Q: What does DFT-HSE06 give for a neutral N interstitial in CaNi3Si2 in P6/mmm (36-atom cell, from the pure elements) (remark: doubtful: it includes the strain energy of another functional's geometry)?
A: The formation energy is 0.29 eV.